Computed values

compound, space group, method, cell volume per atom [Å³/atom]
PtFe4, "I4/mmm, #139", EAM (force field), 11.7